At the HSE06+D3(BJ) level, Mg2CdSe2S [Cmc21] shows a calculated widest gap near the Fermi level of 3.163 eV and a calculated gap between filled and empty levels of 3.163 eV. According to WC, L12-ordered AgAu3 has a density of states within about 0.4 eV of the Fermi level of 0.276 states/eV per atom and an energy of mixing from Ag and Au in the Fm-3m structure of -47.36 meV/atom.